According to HSE06, monoclinic Au2 Cl8 Cs1 K1 (C2) (+1.5% shear strain between [010] and [001]) has a mean distance to the nearest neighbour of 2.491 Å, a shortest distance from Cs to its first shell of neighbours of 3.617 Å and a longest distance from Cs to its first shell of neighbours of 3.753 Å.
According to HSE06, α-cristobalite GeO2 (P41212) (+1.2% shear strain between [100] and [001]) has a mean distance to the nearest neighbour of 1.735 Å, a shortest distance from Ge to its first shell of neighbours of 1.734 Å and a longest distance from Ge to its first shell of neighbours of 1.739 Å.
At the r2SCAN level, tetragonal Ni3 P2 (P$\bar{4}$m2) (on the lattice of Rh3P2) shows a mean distance to the nearest neighbour of 2.277 Å and a mean distance from the Ni site to its first shell of neighbours of 2.401 Å.
According to rev-vdW-DF2, AgSnGaF6 (P3) (on the lattice of InSnGaF6) has a mean distance to the nearest neighbour of 2.049 Å and a mean distance from the Ag site to its 9 nearest neighbours of 2.948 Å.
At the PBEsol level, rhombohedral Co8 Si1 Sn3 Ti4 (R$\bar{3}$m) (on the lattice of Mn4Co8Sn3Si) shows a mean distance to the nearest neighbour of 2.442 Å and a mean distance from the Ti site to its 14 nearest neighbours of 2.688 Å.
According to r2SCAN, RbAg3F6 (Cmmm) (on the lattice of KAg3F6) has a mean distance to the nearest neighbour of 2.166 Å and a mean distance from the Rb site to its 8 nearest neighbours of 2.816 Å.
According to r2SCAN, orthorhombic strontium pyrotantalate (Cmc2$_{1}$) (+3% biaxial strain in the (001) plane, other dimensions held) has a mean distance to the nearest neighbour of 2.075 Å, a shortest distance from Sr to its first shell of neighbours of 2.553 Å and a longest distance from Sr to its first shell of neighbours of 2.922 Å.
According to HSE06, triclinic Cu1 O8 P2 Zn2 (P$\bar{1}$) (-3.6% biaxial strain in the (100) plane, other dimensions held) has a mean distance to the nearest neighbour of 1.621 Å, a shortest distance from O to its first shell of neighbours of 1.507 Å and a longest distance from O to its first shell of neighbours of 1.544 Å.